Simulation summary

Crystal & Space group & System & Theory & Remark & net spin moment [μB per atom] & experiment \\
\hline
Ba$_2$RuTaO$_6$ & No. 123 & (001)-plane biaxial strain: +3%, cell clamped out of plane & HSE06 & - & 0.1 & - \\
Mn$_3$Fe$_3$GaGe & No. 99 & (001)-plane biaxial strain: +1.5% & r2SCAN & - & 2.0 & - \\
TiVO$_4$ & No. 119 & initially I-4m2 & WC & - & 0.2 & - \\
NiMn2Se4 & Fd-3m & -1.5% uniaxial strain along [001] & PBE & doubtful & 0.8 & - \\
NaLa$_4$MnO$_8$ & No. 65 & - & r2SCAN & - & 0.0 & - \\
TiNbRuCo & No. 99 & - & r2SCAN & - & 0.4 & - \\
NiGeSe$_2$ & No. 99 & in the PbGeSe$_2$ lattice & HSEsol & - & 0.2 & - \\
Na2Ti7Cr2O19 & C2/m & - & PBE+U & - & 0.1 & - \\
L12 FePd$_3$ & - & - & PBE & - & 1.1 & saturation moment per atom = 1.1 μB (Cu3Au type, atomically ordered, low temperature) \\
Ba2FeNbO6 & P4/mmm & P4/mmm order with 33% unlike pairs & RPBE & not the ground state & 0.4 & - \\
KNa$_3$Ni$_4$F$_{12}$ & No. 6 & - & r2SCAN & - & 0.0 & - \\
MgFe$_2$O$_4$ & No. 141 & - & PBEsol+U & - & 0.0 & MgFe2O4 (spinel, Fd-3m): saturation moment per atom = 0.157 μB (0 K) \\
CrFeCN & P3m1 & -2.4% biaxial strain in the (0001) plane & PBEsol & - & 0.5 & - \\
Li3FeO3 & Pnma & - & r2SCAN & - & 0.0 & - \\
VO$_2$(R) & - & shear strain of +2.25% between the [001] and [110] directions & revTPSS & - & 0.3 & - \\
L21 MnPd$_2$Ge & - & - & PBEsol & - & 1.0 & saturation moment per atom = 0.8 μB (L2_1, additional phase present) \\